Formula & Symmetry & Functional & Result \\
\hline
Tc2PH & P63/mmc & r2SCAN & magnetic moment per atom 0.00 μ_B/atom \\
Sc2RuTe2 & I-42d & r2SCAN & formation energy -0.99 eV per atom \\